Calculated properties

HSE gives aluminum-site manganese in AlN (charge -1, spin 5/2, about C3v symmetry, nucleus: Al with 4 N at 1.84 to 1.91 Å, 3.08 Å from the atom with the most spin, mean of 3 alike) (remark: the isotropic part lacks core polarization) an isotropic ²⁷Al HFCC of 1.85 MHz and a ²⁷Al anisotropic hyperfine constant b (A∥ = a + 2b) of 0.60 MHz.